Computed values

Compound, Symmetry, Theory, Result
LaY2HfN4, P2/m, r²SCAN, La 5d PDOS at EF (states/eV/La atom) 0.21; La 4f PDOS at EF (states/eV/La atom) 0.043; Y 4d PDOS at EF (states/eV/Y atom) 0.25; Hf 5d PDOS at EF (states/eV/Hf atom) 0.25; N 2p PDOS at EF (states/eV/N atom) 0.056
Sr2ZnGeN, P21/m, r²SCAN, Sr 4d PDOS at EF (states/eV/Sr atom) 0.21; Zn 3d PDOS at EF (states/eV/Zn atom) 0.033; Ge 4s PDOS at EF (states/eV/Ge atom) 0.017; Ge 4p PDOS at EF (states/eV/Ge atom) 1.15; N 2p PDOS at EF (states/eV/N atom) 0.21
Mn2ZnN, C2/m, r²SCAN, Mn 3d PDOS at EF (states/eV/Mn atom) 0.24; Zn 3d PDOS at EF (states/eV/Zn atom) 0.005; N 2p PDOS at EF (states/eV/N atom) 0.073
MgAuIn, P-62m, r²SCAN, Au 5d PDOS at EF (states/eV/Au atom) 0.058; In 5s PDOS at EF (states/eV/In atom) 0.074; In 5p PDOS at EF (states/eV/In atom) 0.45
Rh2Te, P-62m, r²SCAN, Rh 4d PDOS at EF (states/eV/Rh atom) 0.43; Te 5s PDOS at EF (states/eV/Te atom) 0.029; Te 5p PDOS at EF (states/eV/Te atom) 0.19
Ta3Al5, Cmmm, r²SCAN, Ta 5d PDOS at EF (states/eV/Ta atom) 0.68; Al 3p PDOS at EF (states/eV/Al atom) 0.14
Ti2Mo3Si4, P21/c, r²SCAN, Ti 3d PDOS at EF (states/eV/Ti atom) 1.06; Mo 4d PDOS at EF (states/eV/Mo atom) 1.03; Si 3p PDOS at EF (states/eV/Si atom) 0.10
Pd4Pt5Ga4, I4/m, r²SCAN, Pd 4d PDOS at EF (states/eV/Pd atom) 0.31; Pt 5d PDOS at EF (states/eV/Pt atom) 0.33; Ga 4s PDOS at EF (states/eV/Ga atom) 0.051; Ga 4p PDOS at EF (states/eV/Ga atom) 0.29